DFT results

B2GP-PLYP-D3(BJ)//ωB97X-D3(BJ) predicts that dissociative electron attachment to gas-phase SiHClBr2 yielding SiClBr2⁻ + H (remark: not checked against measurements) has a thermochemical threshold energy at 0 K of 0.70 eV.
r2SCAN-D4//ωB97X-D3(BJ) predicts that the gas-phase ion-pair formation e⁻ + SiF(NMe2)3 → SiF(NMe2)2⁺ + NMe2⁻ + e⁻ (remark: not checked against measurements) has a thermochemical threshold energy at 0 K of 9.52 eV.
r2SCAN-D4//ωB97X-D3(BJ) predicts that the gas-phase electron-impact dissociative ionization e + CoOF2 → CoOF⁺ + F + 2e (remark: not checked against measurements; a ground state's spin is unsure) has a thermochemical threshold energy at 0 K of 14.58 eV.
ωB97M-V//ωB97X-D3(BJ) predicts that the gas-phase ion-pair formation e⁻ + NEtMe → C2H5⁻ + NMe⁺ (rearranged) + e⁻ (parent molecule: ethylmethylaminyl radical) (remark: not checked against measurements) has a thermochemical threshold energy at 0 K of 10.91 eV.
B2GP-PLYP-D3(BJ)//ωB97X-D3(BJ) gives the gas-phase ion-pair formation e⁻ + Pd(allyl)(NH2) → Pd(allyl)⁺ + NH2⁻ + e⁻ (remark: not checked against measurements) a thermochemical threshold energy at 0 K of 8.62 eV.
PBE0-D3(BJ)//ωB97X-D3(BJ) predicts that the gas-phase dissociative electron attachment e⁻ + TiCpH2 → TiH2 + Cp⁻ (remark: not checked against measurements) has a thermochemical threshold energy at 0 K of 2.30 eV.
ωB97M-V//ωB97X-D3(BJ) predicts that the gas-phase dissociative electron attachment e⁻ + Hacac → acac⁻ + H (parent molecule: acetylacetone (enol), acac: the neutral radical of the acetylacetonato ligand) (remark: not checked against measurements) has a thermochemical threshold energy at 0 K of 1.33 eV.
r2SCAN-D4//ωB97X-D3(BJ) predicts that the gas-phase dissociative electron attachment e⁻ + FeCp(SiH3)(CO)2 → FeCp(CO)2 + SiH3⁻ (remark: not checked against measurements; the double hybrid and the other functionals disagree) has a thermochemical threshold energy at 0 K of 1.24 eV.
B2GP-PLYP-D3(BJ)//ωB97X-D3(BJ) gives the gas-phase ion-pair formation e⁻ + BH2(NHMe) → BH2⁻ + NHMe⁺ (rearranged) + e⁻ (remark: not checked against measurements; a ground state's spin is unsure) a thermochemical threshold energy at 0 K of 11.61 eV.
ωB97M-V//ωB97X-D3(BJ) predicts that the gas-phase electron-impact dissociative ionization e + CrO2I2 → CrOI2⁺ + O + 2e (remark: not checked against measurements; unsure, as CCSD(T) disagrees; the double hybrid and the other functionals disagree; a ground state's spin is unsure; spin-contaminated) has a thermochemical threshold energy at 0 K of 13.10 eV.
ωB97M-V//ωB97X-D3(BJ) predicts that the gas-phase dissociative ionization e⁻ + SiMe(OH) → SiMe⁺ + OH + 2 e⁻ (remark: not checked against measurements) has a thermochemical threshold energy at 0 K of 12.08 eV.
B2GP-PLYP-D3(BJ)//ωB97X-D3(BJ) predicts that the gas-phase DEA reaction SnH2(OH2) + e⁻ → SnH(OH2) + H⁻ (remark: not checked against measurements) has a thermochemical threshold energy at 0 K of 2.14 eV.
CCSD(T)//ωB97X-D3(BJ) gives the gas-phase dissociative ionization e⁻ + S(OMe)2 → S(OMe)⁺ + OCH3 + 2 e⁻ (remark: not checked against measurements) a thermochemical threshold energy at 0 K of 11.68 eV.
r2SCAN-D4//ωB97X-D3(BJ) gives the dipolar dissociation (DD) channel e⁻ + MoO2I2 → O⁻ + [MoOI2]⁺ + e⁻ (gas phase) (remark: not checked against measurements) a thermochemical threshold energy at 0 K of 13.23 eV.
B2GP-PLYP-D3(BJ)//ωB97X-D3(BJ) gives the gas-phase dissociative electron attachment e⁻ + Cu(OH)(Me-amd) → Cu(Me-amd) + OH⁻ (Me-amd: N,N'-dimethylacetamidinato) (remark: not checked against measurements) a thermochemical threshold energy at 0 K of 0.87 eV.
PBE0-D3(BJ)//ωB97X-D3(BJ) predicts that dissociative electron attachment to gas-phase NiFCl yielding NiCl⁻ + F (remark: not checked against measurements; a ground state's spin is unsure) has a thermochemical threshold energy at 0 K of 3.24 eV.
PBE0-D3(BJ)//ωB97X-D3(BJ) gives the gas-phase dissociative electron attachment e⁻ + Mo(NtBu)Cl2 → Mo(NtBu)Cl + Cl⁻ (remark: not checked against measurements) a thermochemical threshold energy at 0 K of 0.67 eV.
PBE0-D3(BJ)//ωB97X-D3(BJ) predicts that the gas-phase DEA reaction GaH2F + e⁻ → GaH2 + F⁻ (remark: not checked against measurements) has a thermochemical threshold energy at 0 K of 2.29 eV.
B2GP-PLYP-D3(BJ)//ωB97X-D3(BJ) predicts that the gas-phase dissociative ionization e⁻ + PHEt → PEt + H⁺ + 2 e⁻ (remark: not checked against measurements) has a thermochemical threshold energy at 0 K of 16.71 eV.
ωB97M-V//ωB97X-D3(BJ) predicts that the gas-phase ion-pair formation e⁻ + Rh(acac)(CO) → Rh(CO)⁺ + acac⁻ + e⁻ (acac: acetylacetonato) (remark: not checked against measurements) has a thermochemical threshold energy at 0 K of 8.29 eV.
r2SCAN-D4//ωB97X-D3(BJ) predicts that the gas-phase dissociative ionization e⁻ + AlMe(OiPr) → AlMe⁺ + OiPr + 2 e⁻ (remark: not checked against measurements) has a thermochemical threshold energy at 0 K of 11.12 eV.
CCSD(T)//ωB97X-D3(BJ) gives dissociative electron ionisation of an isolated CHF2CHF molecule giving neutral C2HF3, H⁺ and 2 outgoing electrons (parent molecule: 1,2,2-trifluoroethyl radical) (remark: not checked against measurements) a thermochemical threshold energy at 0 K of 15.43 eV.
PBE0-D3(BJ)//ωB97X-D3(BJ) gives the gas-phase DEA reaction SiBrI3 + e⁻ → SiBrI2 + I⁻ (remark: not checked against measurements) a thermochemical threshold energy at 0 K of -0.15 eV.
B2GP-PLYP-D3(BJ)//ωB97X-D3(BJ) predicts that the gas-phase ion-pair formation e⁻ + InMe(nPr) → InMe⁻ + nPr⁺ (rearranged) + e⁻ (remark: not checked against measurements) has a thermochemical threshold energy at 0 K of 7.94 eV.
PBE0-D3(BJ)//ωB97X-D3(BJ) gives the gas-phase dissociative electron attachment e⁻ + WH2F → WH2⁻ + F (remark: not checked against measurements) a thermochemical threshold energy at 0 K of 4.92 eV.
r2SCAN-D4//ωB97X-D3(BJ) predicts that the gas-phase dissociative electron attachment e⁻ + SnMe3(CH2SiMe3) → SnMe2(CH2SiMe3)⁻ + CH3 (remark: not checked against measurements) has a thermochemical threshold energy at 0 K of 0.97 eV.
PBE0-D3(BJ)//ωB97X-D3(BJ) gives the gas-phase dissociative electron attachment e⁻ + PtBr2(CO) → PtBr(CO)⁻ + Br (remark: not checked against measurements) a thermochemical threshold energy at 0 K of -1.29 eV.
PBE0-D3(BJ)//ωB97X-D3(BJ) predicts that the gas-phase dissociative ionization e⁻ + WI → W + I⁺ + 2 e⁻ (remark: not checked against measurements; includes a large, rough spin-orbit shift; a ground state's spin is unsure) has a thermochemical threshold energy at 0 K of 13.27 eV.
CCSD(T)//ωB97X-D3(BJ) gives the gas-phase dissociative ionization e⁻ + SH(OMe) → SH⁺ + OCH3 + 2 e⁻ (remark: not checked against measurements) a thermochemical threshold energy at 0 K of 12.88 eV.
ωB97M-V//ωB97X-D3(BJ) predicts that the gas-phase dissociative ionization e⁻ + GaH3(SMe2) → GaH2(SMe2) + H⁺ + 2 e⁻ (remark: not checked against measurements) has a thermochemical threshold energy at 0 K of 16.94 eV.
ωB97M-V//ωB97X-D3(BJ) gives the gas-phase DEA reaction MoCl2Br + e⁻ → MoCl2 + Br⁻ (remark: not checked against measurements) a thermochemical threshold energy at 0 K of 0.00 eV.
r2SCAN-D4//ωB97X-D3(BJ) predicts that the gas-phase dissociative ionization e⁻ + MoCpCl2 → MoCpCl + Cl⁺ + 2 e⁻ (remark: not checked against measurements) has a thermochemical threshold energy at 0 K of 17.06 eV.